Computed values

1. glassy InGaZnO4, Zn atom (bonded to 4 O; 3.66 Å from the defect) at an O vacancy (charge 0; the missing O was bonded to 2 Ga and 1 Zn; nearest metals In at 2.1 Å, Zn at 2.1 Å, Ga at 2.2 Å, Ga at 2.9 Å and In at 3.2 Å): r2SCAN meta-GGA (remark: not checked against measurements; a learned potential made the glass; with the core hole its sign may differ) initial-state zinc 1s core-electron binding energy minus its mean value in the film without defects 0.54 eV, initial-state Zn 1s core-level binding energy shift relative to the same atom in the defect-free structure -0.01 eV